tetragonal Co4Fe3Ga [P4/mmm] by DFT (r2SCAN) → crystal density 8.56 g/cm³, E_hull (compound itself excluded from the hull) 1 meV atom⁻¹, cohesive energy (E_coh) 4.71 eV/atom, density of states at the Fermi level 0.17 per eV per atom
monoclinic AlCoK2O4 [C2] by r2SCAN+U → calculated energy band gap 1.73 eV
monoclinic BeK2S2 [P21/c] by DFT (r2SCAN) → ΔH_f -1.32 eV/atom
orthorhombic BaO4SiSr [Pnma] by DFT (r2SCAN) → ΔH_f -3.29 eV/atom